Relaxed structures from a DFT study of these cases:
- the reaction Cu(PMe3)* + PMe3(g) → Cu(PMe3)2* at a top Cu atom (originally bonded to 3 Br) on CuBr(110)
- the reaction Cu(PMe3)2* + Br* → Cu vacancy + CuBr(PMe3)2(g) at a top Cu atom (originally bonded to 3 Br) on CuBr(110)
- the reaction Cu* + Br* → Cu vacancy + CuBr(g) at a top Cu atom (originally bonded to 3 Br) on CuBr(110)
- the reaction Cu* + Br* + 2 PMe3(g) → Cu vacancy + CuBr(PMe3)2(g) at a top Cu atom (originally bonded to 3 Br) on CuBr(110)
- the vacancy left by removing a top Cu atom (originally bonded to 3 Br) and 1 Br on CuBr(110)
- the etch reaction CuBr(s) + 2 PMe3(g) → CuBr(PMe3)2(g) of bulk CuBr (F-43m)
- a top Cu atom (originally bonded to 3 Br) carrying 1 PMe3 on CuBr(110)
- a top Cu atom (originally bonded to 3 Br) carrying 2 PMe3 on CuBr(110)

They can include metastable forms and reference structures, such as a clean host or a free molecule. Learned potentials proposed many of the starting structures, and made any amorphous part.

A slab (Br40C6Cu40H18P2), relaxed in r2SCAN+rVV10 with the first 32 atoms held:
106
Lattice="13.7545 0 0 -4.5849 12.9679 0 0 0 27.5" pbc="T T F"
Br 12.509 0.682 6.001
Br 8.112 4.188 6
Br 3.34 7.166 6
Br -1.058 10.672 6
Br 5.654 1.017 6.257
Br 0.927 4.056 6.256
Br 10.239 7.501 6.258
Br 5.511 10.54 6.257
Cu -0.863 2.715 7.127
Cu 6.324 3.15 7.13
Cu 3.722 9.199 7.128
Cu -2.846 9.634 7.13
Cu 1.683 6.084 7.401
Cu 8.579 6.111 7.401
Cu -0.591 12.595 7.401
Cu 6.267 12.568 7.402
Cu 2.363 3.638 8.086
Cu 11.112 6.285 8.086
Cu 6.948 10.123 8.087
Cu 1.942 12.769 8.086
Cu 13.3 0.206 8.176
Br 8.934 0.932 8.152
Br 2.099 0.992 8.151
Cu 8.824 3.6 8.175
Cu 4.132 6.69 8.175
Br -0.235 7.415 8.151
Br 6.684 7.476 8.151
Cu -0.346 10.084 8.175
Br 11.373 3.94 8.522
Br 4.661 4.174 8.522
Br 2.203 10.424 8.522
Br 9.246 10.658 8.523
Cu 7.983 6.421 9.848
Cu 10.265 0.079 9.913
Cu 1.143 6.524 9.877
Cu -1.203 12.939 9.876
Br 1.085 4.082 10.221
Br 10.261 7.337 10.208
Br 5.725 10.588 10.246
Br 5.656 0.807 10.256
Br 12.558 0.816 10.361
Br 7.964 4.041 10.36
Br 3.394 7.358 10.355
Br -1.182 10.542 10.387
Cu 5.659 3.206 10.711
Cu 12.593 3.24 10.728
Cu 10.26 9.739 10.719
Cu 3.492 9.79 10.785
Br 6.959 7.325 12.019
Br 2.268 0.912 12.066
Br -0.064 7.17 12.077
Br 9.188 0.647 12.153
Cu 11.158 6.743 12.337
Cu 6.839 0.756 12.4
Cu 1.78 3.459 12.423
Br 11.196 4.163 12.416
Br 4.293 4.291 12.367
Cu 6.386 9.779 12.371
Cu 8.626 2.901 12.53
Cu 4.626 6.942 12.511
Cu -0.223 9.554 12.478
Br 2.109 10.639 12.516
Br 9.025 10.69 12.513
Cu -0.013 0.427 12.585
Cu -2.863 9.239 13.148
Cu -0.626 2.9 13.223
Cu 6.159 3.042 13.229
Cu 4.034 9.366 13.275
Cu 8.695 6.469 13.394
Cu 1.429 5.946 13.49
Cu -0.863 12.698 13.513
Br 12.158 0.894 14.246
Br 7.903 4.341 14.283
Br 5.538 0.986 14.391
Br 3.214 7.281 14.383
Br -1.194 10.558 14.418
Br 1.054 3.908 14.637
Br 10.551 7.28 14.576
Br 5.93 10.018 14.656
H 8.835 1.497 15.026
H 3.23 11.772 15.267
H -3.515 12.458 15.317
H 9.292 9.71 15.529
Cu 6.737 12.105 15.992
C 8.919 1.539 16.113
C 3.356 11.839 16.348
H 9.692 2.269 16.356
C -3.664 12.569 16.393
H 7.963 1.863 16.53
H 0.725 0.655 16.595
C 9.219 9.865 16.606
H 3.507 10.829 16.732
P 4.813 12.865 16.719
H 2.452 12.271 16.783
P 8.659 11.566 16.901
H -2.758 12.251 16.914
H 8.483 9.158 16.992
H 10.193 9.67 17.061
C 9.3 0.088 18.534
C 8.708 11.703 18.723
H 8.322 0.468 18.838
H 10.072 0.781 18.869
H 4.888 12.092 19.014
H 8.502 12.732 19.018
H 9.684 11.407 19.114
H 7.94 11.062 19.157

A slab (Br40C6Cu40H18P2), relaxed in r2SCAN+rVV10 with the first 32 atoms held:
106
Lattice="13.7545 0 0 -4.5849 12.9679 0 0 0 27.5" pbc="T T F"
Br 12.509 0.682 6.001
Br 8.112 4.188 6
Br 3.34 7.166 6
Br -1.058 10.672 6
Br 5.654 1.017 6.257
Br 0.927 4.056 6.256
Br 10.239 7.501 6.258
Br 5.511 10.54 6.257
Cu -0.863 2.715 7.127
Cu 6.324 3.15 7.13
Cu 3.722 9.199 7.128
Cu -2.846 9.634 7.13
Cu 1.683 6.084 7.401
Cu 8.579 6.111 7.401
Cu -0.591 12.595 7.401
Cu 6.267 12.568 7.402
Cu 2.363 3.638 8.086
Cu 11.112 6.285 8.086
Cu 6.948 10.123 8.087
Cu 1.942 12.769 8.086
Cu 13.3 0.206 8.176
Br 8.934 0.932 8.152
Br 2.099 0.992 8.151
Cu 8.824 3.6 8.175
Cu 4.132 6.69 8.175
Br -0.235 7.415 8.151
Br 6.684 7.476 8.151
Cu -0.346 10.084 8.175
Br 11.373 3.94 8.522
Br 4.661 4.174 8.522
Br 2.203 10.424 8.522
Br 9.246 10.658 8.523
Cu 7.985 6.425 9.847
Cu 10.271 0.095 9.916
Cu 1.144 6.525 9.875
Cu -1.215 12.932 9.88
Br 1.081 4.084 10.22
Br 10.262 7.338 10.21
Br 5.726 10.598 10.244
Br 5.649 0.805 10.25
Br 12.565 0.818 10.363
Br 7.966 4.045 10.362
Br 3.394 7.36 10.354
Br -1.181 10.538 10.388
Cu 5.668 3.2 10.713
Cu 12.586 3.243 10.723
Cu 10.26 9.744 10.721
Cu 3.5 9.792 10.788
Br 6.955 7.318 12.021
Br 2.261 0.911 12.068
Br -0.063 7.167 12.078
Br 9.197 0.665 12.154
Cu 11.161 6.753 12.339
Cu 6.856 0.851 12.369
Cu 1.771 3.449 12.42
Br 11.194 4.164 12.417
Br 4.288 4.294 12.357
Cu 6.354 9.761 12.365
Cu 8.665 2.932 12.54
Cu 4.613 6.929 12.505
Cu -0.222 9.547 12.487
Br 2.102 10.623 12.516
Br 9.023 10.684 12.521
Cu -0.017 0.392 12.591
Cu -2.848 9.249 13.148
Cu -0.635 2.875 13.214
Cu 6.178 3.104 13.239
Cu 4.012 9.346 13.277
Cu 8.705 6.503 13.401
Cu 1.429 5.946 13.495
Cu -0.849 12.723 13.517
Br 12.166 0.883 14.261
Br 7.925 4.366 14.3
Br 5.553 1.02 14.369
Br 3.22 7.264 14.397
Br -1.188 10.58 14.417
Br 1.04 3.904 14.629
Br 10.573 7.289 14.582
Br 5.914 10.002 14.651
H 8.827 1.509 15.034
H 3.206 11.785 15.228
H -3.537 12.41 15.34
H 9.23 9.665 15.541
Cu 6.708 12.086 15.99
C 8.905 1.536 16.122
C 3.324 11.836 16.311
H 9.684 2.254 16.38
C -3.688 12.516 16.416
H 7.95 1.862 16.538
H 0.715 0.603 16.624
C 9.162 9.822 16.618
H 3.467 10.821 16.683
H 2.419 12.267 16.745
P 4.782 12.85 16.709
P 8.619 11.53 16.912
H -2.788 12.181 16.938
H 8.421 9.123 17.008
H 10.136 9.62 17.069
C 9.251 0.047 18.526
C 8.655 11.662 18.735
H 8.276 0.441 18.821
H 10.03 0.722 18.881
H 4.816 12.041 18.993
H 8.448 12.692 19.03
H 9.627 11.364 19.134
H 7.882 11.022 19.16

A slab (Br40C6Cu40H18P2), relaxed in r2SCAN+rVV10 with the first 32 atoms held:
106
Lattice="13.7545 0 0 -4.5849 12.9679 0 0 0 27.5" pbc="T T F"
Br 12.509 0.682 6.001
Br 8.112 4.188 6
Br 3.34 7.166 6
Br -1.058 10.672 6
Br 5.654 1.017 6.257
Br 0.927 4.056 6.256
Br 10.239 7.501 6.258
Br 5.511 10.54 6.257
Cu -0.863 2.715 7.127
Cu 6.324 3.15 7.13
Cu 3.722 9.199 7.128
Cu -2.846 9.634 7.13
Cu 1.683 6.084 7.401
Cu 8.579 6.111 7.401
Cu -0.591 12.595 7.401
Cu 6.267 12.568 7.402
Cu 2.363 3.638 8.086
Cu 11.112 6.285 8.086
Cu 6.948 10.123 8.087
Cu 1.942 12.769 8.086
Cu 13.3 0.206 8.176
Br 8.934 0.932 8.152
Br 2.099 0.992 8.151
Cu 8.824 3.6 8.175
Cu 4.132 6.69 8.175
Br -0.235 7.415 8.151
Br 6.684 7.476 8.151
Cu -0.346 10.084 8.175
Br 11.373 3.94 8.522
Br 4.661 4.174 8.522
Br 2.203 10.424 8.522
Br 9.246 10.658 8.523
Cu 8.014 6.468 9.85
Cu 10.296 0.075 9.903
Cu 1.095 6.518 9.905
Cu -1.17 12.949 9.866
Br 1.109 4.087 10.24
Br 10.256 7.336 10.229
Br 5.739 10.567 10.233
Br 5.703 0.804 10.257
Br 7.951 4.076 10.348
Br 12.593 0.845 10.357
Br 3.371 7.313 10.352
Br -1.218 10.548 10.375
Cu 5.651 3.199 10.694
Cu 3.5 9.729 10.665
Cu 10.193 9.716 10.708
Cu -1.145 3.256 10.771
Br 2.374 0.895 12.071
Br 6.932 7.247 12.118
Br -0.104 7.359 12.063
Br 9.349 0.644 12.17
Cu 6.514 9.703 12.333
Cu 6.989 0.602 12.364
Cu 8.632 2.86 12.372
Cu 1.738 3.415 12.446
Br 4.346 4.236 12.427
Br 11.232 4.262 12.415
Cu 11.268 6.806 12.387
Cu 0.049 9.911 12.397
Br 2.289 10.763 12.446
Br 8.91 10.755 12.419
Cu 4.621 6.827 12.507
Cu 0.067 0.67 12.572
Cu 4.119 9.277 13.133
Cu 6.181 2.85 13.18
Cu -3.219 9.203 13.22
Cu -0.659 3.021 13.309
Cu 1.226 5.911 13.36
Cu -0.788 12.44 13.41
Br 3.053 7.355 14.222
Br 5.579 0.781 14.314
Br 7.963 4.062 14.321
Br -1.336 10.335 14.318
Br 12.4 0.989 14.37
Cu 7.481 6.492 14.415
Br 9.991 7.201 14.383
Br 5.842 10.191 14.578
Br 1.152 3.987 14.676
H -3.918 11.223 15.423
H 4.511 5.304 15.468
Cu 7.481 8.632 15.518
H 5.785 4.198 16.01
C 5.245 5.112 16.249
H 8.414 11.92 16.184
P 6.415 6.517 16.376
C 9.299 11.31 16.368
H 4.502 7.981 16.583
H -2.717 8.832 16.631
P 8.798 9.667 16.948
H -3.815 11.806 17.1
H 4.728 4.997 17.205
C 5.327 7.713 17.242
H 8.188 5.166 17.306
H 5.857 8.622 17.521
C 10.371 8.922 17.488
C 7.537 5.948 17.698
H 10.211 7.924 17.896
H 8.156 6.775 18.041
H 4.933 7.231 18.141
H -2.913 9.554 18.245
H 7.072 10.622 18.353
H 6.96 5.551 18.536
C 7.989 10.061 18.54
H 7.734 9.147 19.078
H 8.652 10.666 19.163

A slab (Br40C6Cu40H18P2), relaxed in r2SCAN+rVV10 with the first 32 atoms held:
106
Lattice="13.7545 0 0 -4.5849 12.9679 0 0 0 27.5" pbc="T T F"
Br 12.509 0.682 6.001
Br 8.112 4.188 6
Br 3.34 7.166 6
Br -1.058 10.672 6
Br 5.654 1.017 6.257
Br 0.927 4.056 6.256
Br 10.239 7.501 6.258
Br 5.511 10.54 6.257
Cu -0.863 2.715 7.127
Cu 6.324 3.15 7.13
Cu 3.722 9.199 7.128
Cu -2.846 9.634 7.13
Cu 1.683 6.084 7.401
Cu 8.579 6.111 7.401
Cu -0.591 12.595 7.401
Cu 6.267 12.568 7.402
Cu 2.363 3.638 8.086
Cu 11.112 6.285 8.086
Cu 6.948 10.123 8.087
Cu 1.942 12.769 8.086
Cu 13.3 0.206 8.176
Br 8.934 0.932 8.152
Br 2.099 0.992 8.151
Cu 8.824 3.6 8.175
Cu 4.132 6.69 8.175
Br -0.235 7.415 8.151
Br 6.684 7.476 8.151
Cu -0.346 10.084 8.175
Br 11.373 3.94 8.522
Br 4.661 4.174 8.522
Br 2.203 10.424 8.522
Br 9.246 10.658 8.523
Cu 7.999 6.45 9.843
Cu 3.443 0.035 9.864
Cu 1.135 6.484 9.855
Cu 5.634 12.89 9.892
Br 5.713 0.832 10.259
Br 12.54 0.842 10.346
Br 1.109 4.059 10.25
Br 10.243 7.314 10.256
Br 3.36 7.355 10.341
Br -1.235 10.584 10.334
Br 7.967 4.071 10.354
Br 5.825 10.496 10.352
Cu 3.521 9.833 10.631
Cu 5.674 3.229 10.71
Cu 10.233 9.686 10.705
Cu -1.148 3.245 10.81
Br -0.109 7.194 12.038
Br 2.389 0.906 12.077
Br 6.837 7.266 12.063
Br 9.299 0.648 12.153
Cu -0.231 9.613 12.345
Br 2.052 10.715 12.308
Cu 6.948 0.701 12.386
Cu 8.707 2.893 12.431
Br 4.329 4.233 12.429
Cu 0.044 0.784 12.489
Cu 1.721 3.378 12.466
Br 11.221 4.278 12.451
Cu 4.508 6.8 12.497
Cu 11.23 6.859 12.457
Br 9.118 10.785 12.498
Cu 6.997 9.645 12.577
Cu 3.733 9.229 13.139
Cu 6.253 2.988 13.213
Cu -2.765 9.32 13.153
Cu -0.662 3.077 13.354
Cu 1.181 5.773 13.408
Cu -0.746 12.681 13.538
Br 8.021 4.26 14.261
Br 2.98 7.264 14.274
Br 5.485 10.38 14.279
Br 5.678 0.934 14.408
Br 12.43 0.975 14.358
Cu 7.521 6.78 14.362
Br 10.012 7.467 14.427
Br -1.044 10.508 14.404
Br 1.2 3.87 14.752
Cu 7.386 9.099 15.167
H -4.178 11.865 15.375
H 4.551 5.36 15.545
H 5.895 4.317 16.039
H -3.152 10.613 16.092
C 5.339 5.22 16.284
P 6.467 6.658 16.289
C -3.981 11.293 16.281
H 4.597 8.177 16.493
H 6.856 12.222 16.494
P 8.314 10.322 16.739
C 5.417 7.883 17.149
H -3.713 11.98 17.087
H 8.185 5.259 17.212
H 4.889 5.117 17.274
C 7.143 11.588 17.333
H 5.983 8.774 17.413
C 7.685 6.166 17.554
H 8.436 6.943 17.676
H 6.242 11.119 17.731
H 5.01 7.426 18.055
H 9.688 8.858 18.093
H 7.606 12.203 18.108
C 8.877 9.556 18.302
H 7.193 5.971 18.51
H 8.064 9.015 18.786
H 9.242 10.328 18.983

A molecule (BrC6CuH18P2), relaxed in r2SCAN+rVV10:
28
BrC6CuH18P2
Cu -0.358 0.072 -0.42
Br -1.884 0.4 -2.185
P -1.407 -1.148 1.044
C -2.956 -0.351 1.582
C -2.005 -2.704 0.305
C -0.682 -1.712 2.625
H -3.56 -1.026 2.192
H -3.512 -0.055 0.691
H -2.729 0.546 2.157
H -2.662 -3.243 0.99
H -1.159 -3.339 0.044
H -2.543 -2.458 -0.611
H 0.211 -2.305 2.424
H -0.387 -0.847 3.219
H -1.39 -2.315 3.198
P 1.448 1.136 -1.001
C 2.071 0.554 -2.612
C 1.102 2.895 -1.33
C 2.969 1.212 0.01
H 2.879 1.19 -2.98
H 1.24 0.56 -3.319
H 2.434 -0.47 -2.52
H 1.966 3.395 -1.773
H 0.834 3.399 -0.4
H 0.25 2.952 -2.008
H 2.739 1.655 0.979
H 3.343 0.203 0.18
H 3.746 1.804 -0.479
